Calculated properties

With RPBE//rev-vdW-DF2, we obtain for HCOOH* → HCOO* + H* on Ru(0001) (remark: not checked against measurements) a Δ$_{r}$E for separately adsorbed species of -0.86 eV.